crystal	symmetry	functional	ΔE_mix vs. P63/mmc Zr₂N₂Se and P63/mmc Zr₂N₂Te [meV/atom]
N₄SeTeZr₄	C2/m	r2SCAN meta-GGA	16.96